First-principles data

| Formula | Symmetry | Method | Result |
|---|---|---|---|
| PaAgSbN | P4/nmm | r²SCAN | number of electrons in occupied 5s states per Sb atom 1.5; band center ε_5s − E_F of occupied Sb states -9.77 eV; number of electrons in occupied 5p states per Sb atom 3.7; band center ε_5p − E_F of occupied Sb states -2.85 eV; number of electrons in occupied 2p states per N atom 3.7; band center ε_2p − E_F of occupied N states -4.40 eV |
| K2InPuBr6 | P2_1/c | r2SCAN+U | number of electrons in occupied 5f states per Pu atom 5.3; occupied Pu 5f band center relative to the valence band maximum -1.00 eV; number of electrons in occupied 4p states per Br atom 5.5; occupied Br 4p band center relative to the valence band maximum -2.43 eV |
| Li2Nd2Ge3 | Cmcm | r²SCAN | number of electrons in occupied 5d states per Nd atom 2.2; band center ε_5d − E_F of occupied Nd states -2.24 eV; number of electrons in occupied 4s states per Ge atom 1.4; band center ε_4s − E_F of occupied Ge states -8.49 eV; number of electrons in occupied 4p states per Ge atom 3.1; band center ε_4p − E_F of occupied Ge states -2.37 eV |
| Ag3RuF7 | Cm | r²SCAN | number of electrons in occupied 4d states per Ag atom 9.9; occupied Ag 4d band center relative to the valence band maximum -1.64 eV; number of electrons in occupied 4d states per Ru atom 5.7; occupied Ru 4d band center relative to the valence band maximum -2.92 eV; number of electrons in occupied 2p states per F atom 5.6; occupied F 2p band center relative to the valence band maximum -4.91 eV |
| Tl2HgSiS4 | I-42m | r2SCAN+rVV10 | number of electrons in occupied 3p states per S atom 4.7; occupied S 3p band center relative to the valence band maximum -2.43 eV |
| Ca3In2Ge4 | C2/m | r²SCAN | number of electrons in occupied 4p states per Ge atom 3.4; band center ε_4p − E_F of occupied Ge states -2.71 eV |
| AgZn4Ga2 | P1 | r²SCAN | number of electrons in occupied 4p states per Ga atom 2.8; band center ε_4p − E_F of occupied Ga states -3.59 eV |
| InAlIrO6 | P-31c | r²SCAN | number of electrons in occupied 5d states per Ir atom 6.1; occupied Ir 5d band center relative to the valence band maximum -4.85 eV; number of electrons in occupied 2p states per O atom 4.9; occupied O 2p band center relative to the valence band maximum -3.33 eV |
| Mn14FeCo | P4/mmm | r²SCAN | number of electrons in occupied 3d states per Mn atom 5.6; band center ε_3d − E_F of occupied Mn states -3.24 eV; number of electrons in occupied 3d states per Fe atom 6.8; band center ε_3d − E_F of occupied Fe states -2.40 eV; number of electrons in occupied 3d states per Co atom 7.9; band center ε_3d − E_F of occupied Co states -2.12 eV |
| GaGeSb | R-3m | r2SCAN+rVV10 | number of electrons in occupied 4s states per Ga atom 1.1; band center ε_4s − E_F of occupied Ga states -6.97 eV; number of electrons in occupied 4p states per Ga atom 2.1; band center ε_4p − E_F of occupied Ga states -3.61 eV; number of electrons in occupied 4s states per Ge atom 1.4; band center ε_4s − E_F of occupied Ge states -9.35 eV |
| YbIr3B2 | P6/mmm | r²SCAN | number of electrons in occupied 5d states per Yb atom 1.9; band center ε_5d − E_F of occupied Yb states -4.03 eV; number of electrons in occupied 4f states per Yb atom 13.6; band center ε_4f − E_F of occupied Yb states -0.56 eV; number of electrons in occupied 5d states per Ir atom 7.8; band center ε_5d − E_F of occupied Ir states -3.92 eV |
| NaInGa2Cl8 | P-3 | r2SCAN+rVV10 | number of electrons in occupied 5s states per In atom 2.0; occupied In 5s band center relative to the valence band maximum -1.23 eV; number of electrons in occupied 5p states per In atom 0.6; number of electrons in occupied 4s states per Ga atom 0.8; occupied Ga 4s band center relative to the valence band maximum -7.87 eV; number of electrons in occupied 4p states per Ga atom 1.5 |